clean W(100) surface, one impact of a neutral 15 eV He atom, incident along the normal, on a line that passes 0.81 Å from W at the top and 1.67 Å from W 1.5 Å below the top, slab at 0 K, at the moment of the greatest force on the projectile by r2SCAN+rVV10 on r2SCAN geometries (remark: not checked against measurements; one trajectory, not a mean) -> E_pot relative to the resting slab plus the isolated projectile 9.30 eV
clean Pt(111) surface, one impact of a neutral 14.3 eV Xe atom, angle to normal: 45°, impact parameters: 0.92 Å and 1.05 Å (two top-layer Pt atoms), slab temperature: 0 K, time: at max. force on projectile by RPBE on r2SCAN geometries (remark: not checked against measurements; one trajectory, not a mean) -> E_pot relative to the resting slab plus the isolated projectile 7.71 eV